rhombohedral Sc2Pd6B (R-3m) by DFT (r2SCAN) => average Bader volume of Sc 10.4 Å³, average Bader volume of Pd 18.0 Å³, average Bader volume of B 6.1 Å³
triclinic Mg2AlSi2 (P-1) by DFT (r2SCAN) => DOS at the Fermi level 0.26 per eV per atom
Zn2GaAl9 (P4/mmm) by DFT (r2SCAN) => interband imaginary permittivity ε″ at 0.5 eV 149, interband imaginary permittivity ε″ at 0.75 eV 92, interband imaginary permittivity ε″ at 1 eV 32, interband imaginary permittivity ε″ at 1.25 eV 17, interband imaginary permittivity ε″ at 1.5 eV 16, interband imaginary permittivity ε″ at 2 eV 37
monoclinic PbAl2GeO6 (C2/c) by r2SCAN shifted to the HSE06 gap => index of refraction at 589 nm approximately perpendicular to the bc-plane 1.82, RI at 589 nm (along b) 1.83, n (λ = 589 nm, E at 9° to c) 1.89
tetragonal Mg9InSn2 (P4/mmm) by DFT (r2SCAN) => DOS at the Fermi level 0.32 per eV per atom
Ca2SnBiN (P4/mmm) by DFT (r2SCAN) => plasma frequency 3.81 eV, √⟨v_F²⟩ 7.98 ×10⁵ m/s, ρλ 27.9 ×10⁻¹⁶ Ω m², ω_p,min 3.73 eV, maximum plasma energy ħω_p 3.97 eV, ρ_0λ along the best axis 27.5 ×10⁻¹⁶ Ω m²
monoclinic MnZrSe3 (P21/m) by r2SCAN+rVV10 => max. atomic-sphere spin moment m_s 4.25 Bohr magnetons
monoclinic La3Ir4Ga2 (C2/m) by DFT (r2SCAN) => average La Bader charge 1.48 e, average Ir Bader charge -1.25 e, average Ga Bader charge 0.28 e